Relaxed structures from a DFT study of the etch step (*Si)(*SiH)SiBr2 → the surface without it + SiBr2(g) (SiBr2 leaving; once the site has reacted with 1 HBr) on Si(110), with one H on each top Si atom

They can include metastable forms, forms that only their symmetry keeps from distorting, and reference structures, such as a clean host or a free molecule. Many lattices were held, and may come from another functional. Learned potentials proposed many of the starting structures, and made any amorphous part.

A slab (2 Br, 24 H and 60 Si atoms), relaxed in r2SCAN+rVV10 with the first 24 atoms held:
86
Lattice="11.531 0 0 0 10.8715 0 0 0 25" pbc="T T F"
H 0 0.874 6
H 3.844 0.874 6
H 7.687 0.874 6
H 1.922 3.203 6
H 5.766 3.203 6
H 9.609 3.203 6
H 0 6.309 6
H 3.844 6.309 6
H 7.687 6.309 6
H 1.922 8.639 6
H 5.766 8.639 6
H 9.609 8.639 6
Si 0 0 7.214
Si 3.844 0 7.214
Si 7.687 0 7.214
Si 1.922 4.077 7.214
Si 5.766 4.077 7.214
Si 9.609 4.077 7.214
Si 0 5.436 7.214
Si 3.844 5.436 7.214
Si 7.687 5.436 7.214
Si 1.922 9.513 7.214
Si 5.766 9.513 7.214
Si 9.609 9.513 7.214
Si 0.019 1.374 9.109
Si 3.855 1.369 9.129
Si 7.671 1.372 9.124
Si 1.936 2.721 9.117
Si 9.609 2.7 9.109
Si 3.851 6.779 9.142
Si 7.674 6.785 9.118
Si 11.526 6.799 9.112
Si 1.928 8.145 9.12
Si 5.761 8.155 9.123
Si 9.596 8.157 9.124
Si 5.765 2.742 9.185
Si 0.024 0.028 11.021
Si 3.841 0.019 11.05
Si 9.607 4.047 11.019
Si 1.927 4.051 11.049
Si 7.693 5.402 11.018
Si 11.526 5.401 10.993
Si 1.937 9.521 11.02
Si 5.753 9.525 11.031
Si 9.608 9.609 10.976
Si 7.654 0.046 11.058
Si 3.848 5.405 11.067
Si 5.758 4.045 11.199
Si 7.795 6.899 12.792
Si 11.522 6.853 12.81
Si 1.944 8.108 12.886
Si 5.802 8.11 12.896
Si 9.667 8.266 12.852
Si 3.796 1.284 13.046
Si 7.665 1.353 13.038
Si 11.519 1.35 12.965
Si 1.903 2.709 12.986
Si 9.595 2.711 12.955
Si 3.878 6.749 12.983
Si 5.7 2.656 13.204
H 6.546 4.956 14.48
Si 7.872 5.645 14.717
Si 11.494 5.576 14.72
Si 1.787 4.165 14.825
Si 9.66 4.159 14.791
Si 1.865 9.383 14.821
Si 5.806 9.395 14.827
Si 9.636 9.498 14.846
Si 3.824 10.618 14.843
Si 0.024 10.832 14.858
Si 7.69 10.788 14.895
Si 3.749 5.46 14.973
Si 5.319 3.747 15.39
H 11.483 6.428 15.948
H 7.731 6.507 15.917
H 1.443 3.37 16.028
H 9.754 3.368 16.047
H 1.81 8.496 16.021
H 5.814 8.5 16.024
H 9.659 8.551 16
H 7.664 0.746 16.135
H 0.071 0.81 16.086
H 3.816 0.392 16.167
H 3.675 6.373 16.151
Br 3.94 2.706 16.917
Br 6.978 3.726 16.954

A slab (2 Br, 24 H and 60 Si atoms), relaxed in r2SCAN+rVV10 with the first 24 atoms held:
86
Lattice="11.531 0 0 0 10.8715 0 0 0 25" pbc="T T F"
H 0 0.874 6
H 3.844 0.874 6
H 7.687 0.874 6
H 1.922 3.203 6
H 5.766 3.203 6
H 9.609 3.203 6
H 0 6.309 6
H 3.844 6.309 6
H 7.687 6.309 6
H 1.922 8.639 6
H 5.766 8.639 6
H 9.609 8.639 6
Si 0 0 7.214
Si 3.844 0 7.214
Si 7.687 0 7.214
Si 1.922 4.077 7.214
Si 5.766 4.077 7.214
Si 9.609 4.077 7.214
Si 0 5.436 7.214
Si 3.844 5.436 7.214
Si 7.687 5.436 7.214
Si 1.922 9.513 7.214
Si 5.766 9.513 7.214
Si 9.609 9.513 7.214
Si 0.006 1.363 9.123
Si 3.843 1.359 9.13
Si 7.685 1.36 9.129
Si 1.926 2.721 9.125
Si 5.765 2.719 9.125
Si 9.61 2.715 9.125
Si -0.001 6.792 9.125
Si 3.843 6.79 9.142
Si 7.683 6.799 9.118
Si 1.92 8.148 9.127
Si 5.76 8.154 9.127
Si 9.609 8.15 9.122
Si 0.005 0 11.035
Si 1.922 4.079 11.044
Si 5.771 4.079 11.049
Si 9.604 4.081 11.035
Si 7.689 5.445 11.032
Si 11.529 5.433 11.043
Si 5.754 9.515 11.043
Si 9.616 9.523 11.026
Si 3.83 10.865 11.044
Si 7.683 10.865 11.043
Si 3.849 5.428 11.075
Si 1.917 9.495 11.052
Si 11.513 1.366 12.945
Si 5.749 2.654 12.892
Si 9.589 2.716 12.944
Si 7.717 6.841 12.918
Si 9.637 8.176 12.941
Si 3.824 1.348 12.97
Si 7.68 1.35 12.968
Si 1.911 2.712 12.95
Si 0.001 6.782 12.967
Si 3.882 6.782 13.006
Si 1.932 8.133 12.982
Si 5.779 8.169 12.967
H 6.432 4.63 14.593
Si 7.664 5.452 14.78
Si 11.517 0.011 14.854
Si 1.836 4.05 14.867
Si 9.538 4.068 14.853
Si 11.456 5.397 14.865
Si 1.898 9.535 14.868
Si 5.762 9.527 14.881
Si 9.613 9.521 14.861
Si 3.829 10.854 14.879
Si 7.69 10.856 14.878
Si 3.514 5.675 15.094
H 2.796 6.748 15.854
H 7.544 6.245 16.033
H 3.809 0.846 16.094
H 7.719 0.853 16.093
H 11.521 0.882 16.068
H 1.832 3.167 16.073
H 9.523 3.206 16.073
H 11.489 6.258 16.086
H 5.762 8.637 16.081
H 9.621 8.635 16.065
H 1.852 8.72 16.116
Br 5.823 3.068 17.017
Si 4.554 4.902 17.047
Br 5.536 6.454 18.306

A slab (2 Br, 24 H and 60 Si atoms), relaxed in r2SCAN+rVV10 with the first 24 atoms held:
86
Lattice="11.531 0 0 0 10.8715 0 0 0 25" pbc="T T F"
H 0 0.874 6
H 3.844 0.874 6
H 7.687 0.874 6
H 1.922 3.203 6
H 5.766 3.203 6
H 9.609 3.203 6
H 0 6.309 6
H 3.844 6.309 6
H 7.687 6.309 6
H 1.922 8.639 6
H 5.766 8.639 6
H 9.609 8.639 6
Si 0 0 7.214
Si 3.844 0 7.214
Si 7.687 0 7.214
Si 1.922 4.077 7.214
Si 5.766 4.077 7.214
Si 9.609 4.077 7.214
Si 0 5.436 7.214
Si 3.844 5.436 7.214
Si 7.687 5.436 7.214
Si 1.922 9.513 7.214
Si 5.766 9.513 7.214
Si 9.609 9.513 7.214
Si 0.018 1.374 9.108
Si 3.854 1.366 9.133
Si 7.668 1.37 9.124
Si 1.936 2.722 9.12
Si 9.607 2.697 9.107
Si 3.85 6.779 9.143
Si 7.672 6.786 9.117
Si 11.527 6.799 9.112
Si 1.929 8.147 9.121
Si 5.758 8.156 9.125
Si 9.597 8.156 9.124
Si 5.763 2.741 9.184
Si 0.024 0.027 11.018
Si 9.604 4.044 11.014
Si 7.69 5.4 11.014
Si 11.521 5.4 10.991
Si 1.938 9.523 11.021
Si 5.753 9.526 11.034
Si 9.609 9.606 10.977
Si 3.843 0.025 11.063
Si 7.655 0.043 11.057
Si 1.925 4.054 11.051
Si 3.847 5.406 11.069
Si 5.756 4.044 11.197
Si 11.51 6.845 12.813
Si 7.792 6.896 12.787
Si 9.592 2.708 12.948
Si 1.934 8.1 12.88
Si 5.802 8.112 12.901
Si 9.661 8.267 12.857
Si 7.662 1.354 13.032
Si 11.519 1.352 12.959
Si 1.901 2.713 12.99
Si 3.875 6.754 12.983
Si 3.799 1.296 13.062
Si 5.708 2.673 13.213
H 6.521 5.032 14.524
Si 11.48 5.566 14.727
Si 7.884 5.664 14.726
Si 9.644 4.145 14.791
Si 1.782 4.163 14.833
Si 1.856 9.379 14.808
Si 5.804 9.401 14.831
Si 9.63 9.507 14.849
Si 3.814 10.611 14.846
Si 0.021 10.835 14.851
Si 7.685 10.802 14.898
Si 3.738 5.468 14.974
Si 5.335 3.781 15.396
H 7.812 6.557 15.908
H 9.728 3.348 16.044
H 1.463 3.372 16.046
H 11.466 6.422 15.951
H 1.799 8.499 16.013
H 5.818 8.507 16.029
H 9.662 8.568 16.01
H 0.078 0.815 16.077
H 7.659 0.781 16.125
H 3.649 6.383 16.15
H 3.789 0.338 16.192
Br 3.976 2.665 16.877
Br 6.95 3.848 17.011

A slab (2 Br, 24 H and 60 Si atoms), relaxed in r2SCAN+rVV10 with the first 24 atoms held:
86
Lattice="11.531 0 0 0 10.8715 0 0 0 25" pbc="T T F"
H 0 0.874 6
H 3.844 0.874 6
H 7.687 0.874 6
H 1.922 3.203 6
H 5.766 3.203 6
H 9.609 3.203 6
H 0 6.309 6
H 3.844 6.309 6
H 7.687 6.309 6
H 1.922 8.639 6
H 5.766 8.639 6
H 9.609 8.639 6
Si 0 0 7.214
Si 3.844 0 7.214
Si 7.687 0 7.214
Si 1.922 4.077 7.214
Si 5.766 4.077 7.214
Si 9.609 4.077 7.214
Si 0 5.436 7.214
Si 3.844 5.436 7.214
Si 7.687 5.436 7.214
Si 1.922 9.513 7.214
Si 5.766 9.513 7.214
Si 9.609 9.513 7.214
Si 0.004 1.336 9.137
Si 3.854 1.35 9.125
Si 7.694 1.352 9.143
Si 1.923 2.701 9.117
Si 5.777 2.704 9.112
Si 9.617 2.71 9.131
Si 3.838 6.829 9.078
Si 7.685 6.788 9.142
Si 11.514 6.81 9.129
Si 1.911 8.158 9.122
Si 5.78 8.162 9.132
Si 9.582 8.177 9.15
Si 3.843 5.451 10.941
Si 1.925 4.073 11.016
Si 5.741 4.085 10.998
Si 9.617 4.078 11.042
Si 0.008 5.437 11.036
Si 0.005 10.817 11.046
Si 3.869 10.844 11.032
Si 7.647 0.098 11.145
Si 7.685 5.418 11.068
Si 1.958 9.474 11.067
Si 5.799 9.502 11.072
Si 9.568 9.533 11.095
Si 3.813 1.346 12.923
Si 11.478 1.316 12.934
Si 1.866 2.643 12.886
Si 3.956 6.677 12.924
Si 9.602 2.741 12.97
Si 5.526 2.962 13.045
Si 7.728 6.745 13.025
Si 0.071 6.79 12.959
Si 2.02 8.082 12.982
Si 5.812 8.121 12.991
Si 9.645 8.136 13.006
Si 7.553 1.56 13.091
Si 4.318 4.776 14.318
Si 2.154 3.97 14.775
Si 0.295 5.413 14.843
Si 3.845 10.869 14.85
Si 7.658 0.047 14.896
Si 9.911 4.07 14.874
Si 1.947 9.495 14.862
Si 5.767 9.525 14.878
Si 9.593 9.568 14.874
Si 0.021 10.845 14.855
Si 8.123 5.565 15.052
H 6.996 4.684 15.644
H 4.95 5.258 15.57
H 2.13 3.122 16.005
H 0.058 0.852 16.062
H 3.851 0.874 16.06
H 9.916 3.168 16.059
H 0.276 6.262 16.071
H 8.356 6.567 16.127
H 1.95 8.657 16.099
H 5.766 8.673 16.107
H 9.557 8.747 16.121
H 7.662 0.825 16.174
Si 6.22 3.848 17.271
Br 5.628 5.79 18.3
Br 8.127 3.345 18.397
